## Pd2KCs2(10-11) slab (R-3)
DFT-r2SCAN results
surface formation energy: 0.16 J/m^2

## PtIrCl8 (C222), (111) surface
r2SCAN+rVV10 results
remark: may be polar
surface formation energy: 0.31 J/m^2

## AlC3N3(100) slab (Fm-3m)
r2SCAN+rVV10 results
surface formation energy: 0.56 J/m^2

## Be2CuNi(110) slab (Fm-3m), without spin polarization
DFT-PBE results
surface formation energy: 1.92 J/m^2

## AlLiSiO4(110) slab (Imma)
DFT-r2SCAN results
remark: may be polar
surface formation energy: 1.61 J/m^2

## LiSrPd (P63/mmc), (11-20) surface, another cut
DFT-r2SCAN results
surface formation energy: 0.65 J/m^2

## orthorhombic perovskite GaLaO3(100) slab
DFT-r2SCAN results
surface formation energy: 1.35 J/m^2

## YO (Fm-3m), (100) surface
DFT-PBE results
surface formation energy: 0.72 J/m^2

## Bi2Pb2Te5(0001) slab (P-3m1)
DFT-r2SCAN results
surface formation energy: 0.06 J/m^2

## Ca4Rh3H12 (Im-3m), (211) surface
r2SCAN+rVV10 results
surface formation energy: 1.20 J/m^2

## Nowotny–Juza CdLiAs(331) slab
r2SCAN+rVV10 results
surface formation energy: 0.70 J/m^2

## NiY2BaO5(201) slab (P4/mbm), without spin polarization
DFT-r2SCAN results
surface formation energy: 1.64 J/m^2

## PtBaP(210) slab (P2_13)
r2SCAN+rVV10 results
surface formation energy: 0.91 J/m^2

## CdAu3(112) slab (I4/mmm)
DFT-PBE results
surface formation energy: 0.74 J/m^2

## Al5Ru3La4(010) slab (Amm2)
DFT-r2SCAN results
surface formation energy: 1.09 J/m^2

## rocksalt ZrO(111) slab
DFT-PBE results
surface formation energy: 0.38 J/m^2